YNiSi (P-6m2)
functional: r²SCAN
remark: doubtful: it relaxed to a cell whose proportions differ from the given one's by over 8%
elastic Debye temperature: 368.4 K